trigonal Y2Al5BN8 in P3m1, at 3 GPa by PBE => mean electron mass 0.35 electron masses
cubic lithium bismuthide, -2.25% uniaxial strain along [111], other dimensions held by r2SCAN => mean electron mass 0.33 electron masses
orthorhombic Zn7S6Se in Imm2 by PBEsol => mean electron mass 0.16 electron masses
trigonal W2Se3Te in P3m1 by PBE+D3(BJ) => mean electron mass 0.45 electron masses
tetragonal ScSi2TaO8 in I-4m2, -0.75% biaxial strain in the (110) plane by PBEsol => mean electron mass 1.56 electron masses
cubic Ni2TiO4 (nickel orthotitanate) in Fd-3m by PBEsol => mean electron mass 2.58 electron masses
hexagonal Cs3AuSe in P6_3/mmc by PBEsol => mean electron mass 0.56 electron masses
Sr2HfTiO6 in Pmm2, +1.5% uniaxial strain along [100] by revPBE => mean electron mass 1.35 electron masses
SnPtS2Se2, two-dimensional (2D) nanosheet by rev-vdW-DF2 => mean electron mass 0.51 electron masses
cubic cesium hexafluoroaluminate in Fm-3m, +1% uniaxial strain along [111] by PBE => mean electron mass 0.44 electron masses
orthorhombic CdF2 (cadmium fluoride) in Pbcn by GLLB-SC => mean electron mass 0.52 electron masses [lab value: CdF2 (Fm-3m): electron mass 0.4 m_e]
cinnabar (HgS) in P3221 by LDA => mean electron mass 0.70 electron masses [lab value: HgS (β, F-43m): electron mass 0.028 m_e]
LaBi2FeO6 in R3, at 10 GPa by LAK (remark: doubtful) => mean electron mass 4.26 electron masses
tetragonal GeSi4C5 in I-4, -2% uniaxial strain along [110] by PBE => mean electron mass 0.31 electron masses
orthorhombic TiSi4C5 in Imm2 by PBEsol => mean electron mass 0.38 electron masses
hexagonal WMoSe4 in P-6m2, +1% biaxial strain in the (0001) plane by GFN1-xTB (tight binding) (remark: doubtful: it relaxed to a cell whose proportions differ from the given one's by over 8%) => mean electron mass 0.99 electron masses
trigonal GaBP2 in P3m1 by revPBE => mean electron mass 0.32 electron masses
Ti4PdPt3Sn4 in P-43m by PBEsol => mean electron mass 1.31 electron masses
monoclinic Sn4S2SeTe in Pm by LDA => mean electron mass 0.18 electron masses
rhombohedral HfSnO4 in R-3m by optB86b-vdW => mean electron mass 0.36 electron masses
orthorhombic Li4TiO4 (lithium orthotitanate) in Cmcm, +1% uniaxial strain along [001] by PBE+U (remark: doubtful: the k-points may have missed a band edge, or a crossing of bands) => mean electron mass 2.21 electron masses
monoclinic Cd2Zn2Se3Te in Pm by vdW-DF => mean electron mass 0.06 electron masses
monoclinic hafnium oxide in P2_1/c by PBE => mean electron mass 1.48 electron masses
monoclinic MgCd2ZnTe4 in Cm, +4.5% shear strain between [100] and [010] by PBEsol => mean electron mass 0.09 electron masses
orthorhombic Ta2O5 (tantalum pentoxide) in Cmmm, +1.6% biaxial strain in the (001) plane by LDA (remark: doubtful) => mean electron mass 0.39 electron masses
In2SeS, two-dimensional (2D) nanosheet, +4% uniaxial strain in its plane, at right angles to a shortest lattice vector, other dimensions held by PBEsol => mean electron mass 0.19 electron masses
hexagonal B4N3P in P-6m2 by WC (remark: doubtful: the gap is so narrow that the bands may be inverted) => mean electron mass 0.06 electron masses
beta-Si3N4 in P63/m by r2SCAN+D3(BJ) => mean electron mass 0.50 electron masses [lab value: Si3N4 (amorphous): electron mass 0.5 m_e (film, approximate value)]
Mg4SnZnO6 in P2/m, at 6 GPa by PBEsol+D3(BJ) => mean electron mass 0.53 electron masses
monoclinic CdSn2GeO4 in Cm, on the lattice of MgSn2GeO4 by rev-vdW-DF2 => mean electron mass 0.97 electron masses
trigonal GaAlP2 in P3m1, +0.75% uniaxial strain along [11-20] by MS2 => mean electron mass 0.38 electron masses
cubic Cs2PbGeI6 in Fm-3m by vdW-DF-cx => mean electron mass 0.11 electron masses